Computed values

According to r²SCAN+rVV10, Cs5SnBiP2 (space group P21/c) has a theoretical density of 4.78 g/cm3, an energy relative to competing phases of 27 meV/atom and a cohesive energy of the solid of 2.41 eV atom⁻¹. At the vdW-DF-cx level, MoIn2S2 (space group #194) shows a theoretical density of 6.04 g/cm3, an energy relative to competing phases of 65 meV/atom and a total density of states (TDOS) at E_F of 0.27 per eV per atom. At the r²SCAN level, KSbS2 (space group #15) shows a theoretical density of 3.13 g/cm3 and a cohesive energy of the solid of 3.20 eV atom⁻¹. As measured, it has a density of 3.26 g/cm³ (monoclinic, X-ray density). According to HSE06, BiDyNdO4Br (space group #99) has a theoretical density of 7.57 g/cm3 and an energy relative to competing phases of 34 meV/atom. According to r²SCAN+rVV10, PdBa6Te3 (space group #164) has a theoretical density of 4.63 g/cm3, an energy relative to competing phases of 54 meV/atom, a cohesive energy of the solid of 3.87 eV atom⁻¹ and a total density of states (TDOS) at E_F of 0.40 per eV per atom. At the r²SCAN+rVV10 level, CdTe2 (space group #113) shows a theoretical density of 6.13 g/cm3, an energy relative to competing phases of 64 meV/atom and a cohesive energy of the solid of 2.39 eV atom⁻¹. At the r²SCAN level, Ni3CoFeGd (space group #38) shows a theoretical density of 8.92 g/cm3, an energy relative to competing phases of 96 meV/atom, a cohesive energy of the solid of 4.75 eV atom⁻¹ and a total density of states (TDOS) at E_F of 0.62 per eV per atom. According to r²SCAN, CuBe (space group P213) has a theoretical density of 6.16 g/cm3, an energy relative to competing phases of 82 meV/atom, a cohesive energy of the solid of 3.88 eV atom⁻¹ and a total density of states (TDOS) at E_F of 0.30 per eV per atom. According to r²SCAN, ZnIr3YCa (space group #160) has a theoretical density of 12.08 g/cm3, an energy relative to competing phases of 49 meV/atom, a cohesive energy of the solid of 5.47 eV atom⁻¹ and a total density of states (TDOS) at E_F of 0.60 per eV per atom. According to r²SCAN, Ca2Mg2Zn15 (space group R-3m) has a theoretical density of 5.90 g/cm3, an energy relative to competing phases of 29 meV/atom, a cohesive energy of the solid of 1.76 eV atom⁻¹ and a total density of states (TDOS) at E_F of 0.33 per eV per atom. According to r²SCAN, BeCaBCN (space group #69) has a theoretical density of 2.69 g/cm3, an energy relative to competing phases of 73 meV/atom and a cohesive energy of the solid of 5.67 eV atom⁻¹. At the r²SCAN+rVV10 level, ordered LaSe0.75S0.25 (space group #221) shows a theoretical density of 6.24 g/cm3, an energy relative to competing phases of 16 meV/atom, a cohesive energy of the solid of 5.82 eV atom⁻¹ and a total density of states (TDOS) at E_F of 0.61 per eV per atom. At the r²SCAN+rVV10 level, Hg2SiSe4 (space group #7) shows a theoretical density of 6.82 g/cm3, an energy relative to competing phases of -10 meV/atom and a cohesive energy of the solid of 2.82 eV atom⁻¹. At the r²SCAN+rVV10 level, CdKAs (space group #194) shows a theoretical density of 4.33 g/cm3, an energy relative to competing phases of 33 meV/atom and a cohesive energy of the solid of 2.29 eV atom⁻¹. According to r²SCAN+rVV10, AlSb (space group P63mc) has a theoretical density of 4.23 g/cm3, an energy relative to competing phases of -235 meV/atom and a cohesive energy of the solid of 3.50 eV atom⁻¹. In the lab, AlSb (F-43m) shows a density of 4.26 g/cm³ (300 K). In the lab, AlSb (zincblende, F-43m) shows a cohesive energy of 165 kcal/mol. According to r²SCAN, Ni3Be2Si (space group P-3m1) has a theoretical density of 6.49 g/cm3, an energy relative to competing phases of 4 meV/atom, a cohesive energy of the solid of 4.87 eV atom⁻¹ and a total density of states (TDOS) at E_F of 0.47 per eV per atom. According to r²SCAN, LaTeS (space group #129) has a theoretical density of 6.03 g/cm3, an energy relative to competing phases of 82 meV/atom, a cohesive energy of the solid of 4.93 eV atom⁻¹ and a total density of states (TDOS) at E_F of 0.22 per eV per atom. According to r²SCAN, dysprosium nickel borocarbide (space group #139) has a theoretical density of 8.11 g/cm3, an energy relative to competing phases of -38 meV/atom and a total density of states (TDOS) at E_F of 0.53 per eV per atom. At the r²SCAN level, AlAuCa (space group #62) shows a theoretical density of 6.90 g/cm3, an energy relative to competing phases of -49 meV/atom, a cohesive energy of the solid of 3.78 eV atom⁻¹ and a total density of states (TDOS) at E_F of 0.35 per eV per atom. At the r²SCAN+rVV10 level, Be7Zn2HgTe10 (space group #5) shows a theoretical density of 5.62 g/cm3, an energy relative to competing phases of 21 meV/atom and a cohesive energy of the solid of 3.23 eV atom⁻¹. According to r²SCAN, RhNiY2 (space group #225) has a theoretical density of 7.18 g/cm3, an energy relative to competing phases of 34 meV/atom, a cohesive energy of the solid of 5.17 eV atom⁻¹ and a total density of states (TDOS) at E_F of 0.53 per eV per atom. According to r²SCAN, In3Li2Si2As (space group #44) has a theoretical density of 4.53 g/cm3, an energy relative to competing phases of 71 meV/atom and a cohesive energy of the solid of 3.06 eV atom⁻¹. At the r²SCAN level, CaFe2O4-type Co2CaO4 shows a theoretical density of 5.66 g/cm3, an energy relative to competing phases of 33 meV/atom and a cohesive energy of the solid of 5.16 eV atom⁻¹. At the r²SCAN level, ordered Hf0.5Zr0.5Se (space group #187) shows a theoretical density of 9.00 g/cm3, an energy relative to competing phases of -1 meV/atom, a cohesive energy of the solid of 5.72 eV atom⁻¹ and a total density of states (TDOS) at E_F of 0.07 per eV per atom. At the r²SCAN level, Ni2La3S7 (space group #139) shows a theoretical density of 5.21 g/cm3, a cohesive energy of the solid of 5.13 eV atom⁻¹ and a total density of states (TDOS) at E_F of 0.301 per eV per atom. At the r²SCAN+rVV10 level, neodymium metaphosphate (space group #20) shows a theoretical density of 3.66 g/cm3 and an energy relative to competing phases of -5 meV/atom. According to r²SCAN+rVV10, zinc diselenite (space group #60) has a theoretical density of 4.78 g/cm3, an energy relative to competing phases of -11 meV/atom and a cohesive energy of the solid of 3.73 eV atom⁻¹. At the r²SCAN+U level, Nb11FeO12 (space group #139) shows a theoretical density of 7.08 g/cm3, an energy relative to competing phases of 74 meV/atom and a total density of states (TDOS) at E_F of 0.32 per eV per atom. At the r²SCAN level, WYBaKO6 (space group #216) shows a theoretical density of 6.25 g/cm3, an energy relative to competing phases of -5 meV/atom and a cohesive energy of the solid of 6.20 eV atom⁻¹. At the vdW-DF3-opt2 level, Mo3WAs8Te8 (space group #156) shows a theoretical density of 6.84 g/cm3 and an energy relative to competing phases of 27 meV/atom. According to r²SCAN, Sc4Sr3O8 (space group #166) has a theoretical density of 4.57 g/cm3, an energy relative to competing phases of 183 meV/atom, a cohesive energy of the solid of 6.17 eV atom⁻¹ and a total density of states (TDOS) at E_F of 0.24 per eV per atom. According to r²SCAN+rVV10, FeAlO4H2 (space group #31) has a theoretical density of 3.63 g/cm3, an energy relative to competing phases of 45 meV/atom and a cohesive energy of the solid of 5.07 eV atom⁻¹.